First-principles data

formula	system	theory	nearest-neighbor distance from the molecule's N to surface Cu [Å]	net molecular charge in the adsorbed state (Bader partitioning) [e]
clean Cu(111)	aniline adsorbed, 0.88 nm² supercell	r²SCAN+rVV10	2.21	0.06